DFT results

[r2SCAN ΔSCF on r2SCAN+rVV10 geometries] hydroxylated monoclinic HfO2(-111) surface (2.3 terminal OH/nm², 2.3 bridging OH/nm²), C atom (in C4FeO4; bonded to O and Fe; one of 4 alike) of the adsorbed product of the step Fe(CO)5 → Fe(CO)4* + CO, coverage 0.76 per nm² (remark: its lab check passed, but had no case like this; the product may have lower forms; less sure, as electrons probably drifted into a level that the hole pulls down): C 1s binding energy (referenced to the vacuum level of the adsorbate-free surface, calibrated to one measured line) = 292.18 eV
[r2SCAN ΔSCF on r2SCAN+rVV10 geometries] bare (1-102) surface of α-Al2O3, C atom (in C2H5S; bonded to 2 H, C and S) of reacted EtSH (split into C2H5S (on Al) and H (on O)), coverage 0.82 per nm² (remark: its lab check passed, but had no case like this; other products may be lower): C 1s binding energy (referenced to the vacuum level of the adsorbate-free surface, calibrated to one measured line) = 290.30 eV
[r2SCAN ΔSCF on r2SCAN+rVV10 geometries] clean Ir(111), C atom (bonded to 3 H and C; one of 9 alike) of intact adsorbed Ta(NtBu)(NEt2)3, coverage 0.63 per nm² (remark: its lab check passed, but had no case like this; a charge-transfer final state, so the main line may lie higher): binding energy of the C 1s photoemission line (zero at the Fermi level, calibrated using one measured line) = 284.75 eV
[r2SCAN ΔSCF on r2SCAN+rVV10 geometries] β-Si3N4(0001) surface with 6.0 NH2 and 6.0 NH groups per nm², C atom (in C5H4F3O2, which has no bond to the surface; bonded to 3 H and C) of reacted trifluoroacetylacetone (enol) (split into C5H4F3O2 (with no bond to the surface) and H (on N)), coverage 0.67 per nm² (remark: its lab check passed, but had no case like this; other products may be lower): C 1s binding energy (referenced to the vacuum level of the adsorbate-free surface, calibrated to one measured line) = 289.10 eV
[HSE06 ΔSCF on r2SCAN+rVV10 geometries] In2O3(111) (bixbyite, hydroxylated, bridging OH: 3.4 nm⁻²), C atom (in CH4InO; bonded to 3 H and In) of the adsorbed product of the step O-InMe2* + H2O → O-InMe(OH)* + CH4 (earlier: InMe3 binds at O-H and loses Me as CH4), coverage 0.56 per nm² (remark: its lab check passed, but had no case like this; the product may have lower forms): C 1s binding energy (referenced to the vacuum level of the adsorbate-free surface, calibrated to one measured line) = 288.78 eV
[r2SCAN ΔSCF on r2SCAN+rVV10 geometries] ZrO2(-111) (monoclinic, hydroxylated, bridging OH at 4.5 nm⁻²), C atom (bonded to 3 H and C; C-C 1.53 Å) of intact adsorbed AlEt3, coverage 0.75 per nm² (remark: its lab check passed, but had no case like this; a bond of the surface opens): C 1s binding energy (referenced to the vacuum level of the adsorbate-free surface, calibrated to one measured line) = 289.28 eV
[r2SCAN ΔSCF on r2SCAN+rVV10 geometries] OH-terminated α-cristobalite SiO2(101) bearing 4.9 single Si–OH groups per square nanometer, C atom (bonded to 3 C and Ga; one of 3 alike) of intact adsorbed Ga(tBu)3, coverage 0.61 per nm² (remark: its lab check passed, but had no case like this): C 1s binding energy (referenced to the vacuum level of the adsorbate-free surface, calibrated to one measured line) = 288.81 eV